Calculated properties

## one Cs atom on substrate-free monolayer 1H-MoSe2 with an isolated O_Se point defect in the top Se sublayer, where it lands from above
r²SCAN+rVV10 results
net Bader charge of Cs: 0.89 e
minimum Cs–O distance: 2.78 Å
minimum Cs–Se distance: 3.82 Å

## breakdown of Ir(CH2CHCH2)(CO)3* into Ir(CO)3* and CH2CHCH2* on an Ir(211) surface carrying a preadsorbed O layer of 7.7 atoms per nm², 1.82 nm² cell
optB88-vdW//rev-vdW-DF2 results
remark: the same calculation in rev-vdW-DF2 missed its lab check on clean surfaces' barriers; an adsorbed state may be short-lived; it may split as it lands; the barrier may be too high, as the path starts above the reactants' lowest state; a lower path may have been missed
barrier height from the adsorbed reactant to the transition state: 1.12 eV